Simulation summary

At the PBEsol level, a neutral missing cobalt atom (next to 11 Co and 1 Rh) in RhCo8 (space group I4/mmm) (Rh-rich limit, 27-atom supercell) shows an E_f of 2.04 eV.

According to MACE-MPA-0 (machine-learned potential), a neutral missing zirconium atom (14-fold site) in Zr4O (space group Pm-3m) (O-rich limit, 40-atom supercell) has an E_f of 0.79 eV.

At the HSE06 level, neutral interstitial boron in Zn2Al3 (space group P-3m1) (Al-rich limit, 35-atom supercell) (remark: doubtful: it includes the strain energy of another functional's geometry) shows an E_f of 0.62 eV.

According to PBEsol, a neutral N interstitial in SrRh2Ga2 (space group I4/mmm) (25-atom cell, from the pure elements) has an E_f of 0.63 eV.